DFT results

We ran DFT (r2SCAN) on an H atom (neighbours Zn at 1.71 Å (which has 3 O), In at 1.89 Å (4 O); nearest O at 2.59 and 2.71 Å) at interstitial H (charge -1; as H on metal; nearest metals Zn at 1.7 Å, In at 1.9 Å, Zn at 2.7 Å, In at 2.9 Å and Ga at 3.3 Å) in a-InGaZnO₄ (remark: such values missed their lab check, which had only other elements; a learned potential made the glass; usually not the lowest form at this charge; includes a lasting rearrangement of the glass) and found that its ²H quadrupolar coupling constant (C_Q) is 0.069 MHz and its quadrupolar asymmetry is 0.10.